Calculated properties

formula & space group & functional & energy of formation [eV per atom] \\
\hline
Sc6Se2S3 & C2/m & PBEsol & -1.72 \\
CdZnSeS & R3m & r2SCAN & -0.79 \\
monoclinic double perovskite strontium yttrium niobate & - & r2SCAN & -3.39 \\
Lu₂C & R3̄m & vdW-DF-cx & -0.41 \\
Zr₂ZnSb₃ & P4̄m2 & r²SCAN+rVV10 & -0.62 \\
LiVAs & P4/nmm & PBEsol & -0.58 \\
Co₃(C₂O₄)(SeO₃)₂ & C2/m & r²SCAN+rVV10 & -1.11 \\
Sr₂P₂S₆ & R3̄ & r²SCAN+rVV10 & -1.24 \\